According to r2SCAN meta-GGA, interstitial H next to an Y dopant on a Hf site (H_i–Y_Hf) in ordered Hf0.5Zr0.5O2 (Pc, #7) (polar orthorhombic phase, Hf and Zr in alternate (001) planes, charge -2) (remark: such values missed their lab check) has an initial-state O 1s core-level binding-energy shift relative to the perfect crystal (single atom 3.2 Å from the defect center, lower value of the 2 inequivalent sites at that distance) of -0.51 eV, an initial-state ΔEB(O 1s) w.r.t. perfect crystal (one atom at r = 3.2 Å from defect center, higher-valued of 2 site types at this r) of -0.29 eV, an O 1s binding energy shift relative to defect-free bulk in the initial-state approximation (single atom 3.3 Å from the defect centre) of -0.47 eV, an O 1s BE shift vs. the defect-free crystal in the initial-state approximation (single atom 3.4 Å from the defect centre, 3rd highest in value of 3 environments at this distance) of -0.53 eV, an initial-state O 1s core-level shift (ΔBE) from pristine bulk for one atom in the shell 3.4 Å from the defect center, ranked 2nd of the shell's 3 site classes by decreasing value of -0.38 eV and an initial-state O 1s ΔBE referenced to the defect-free host (1 atom, distance to defect center 3.4 Å, algebraic maximum over 3 nonequivalent sites at that distance) of -0.11 eV.